r2SCAN+rVV10 gives GaN with dual cation substitution by Li (8.33%) and Ta (8.33%) in the layered-hexagonal (h-BN-type) phase, layers held planar (unstressed, disorder represented by a single Ga₄₀Li₄Ta₄N₄₈ quasirandom cell) (remark: not checked against measurements) a lattice constant a of 3.332 angstrom and a lattice parameter c of 4.659 angstrom.